First-principles data

formula & case & theory & remark & reaction energy relative to isolated adsorbed species, without coadsorbate interactions [eV] \\
\hline
surface reaction RuO(acac)(ads) → Ru(acac)(ads) + O(ads) on Ru(10-15) & acac: acetylacetonate & optB88-vdW//rev-vdW-DF2 & this method puts whole depositions too far uphill & -0.29 \\
*Mo(C2H5)F4 → *Mo(C2H4)F4 + *H over Mo(110) & - & r2SCAN+rVV10//rev-vdW-DF2 & this method puts whole depositions too far uphill & -0.91 \\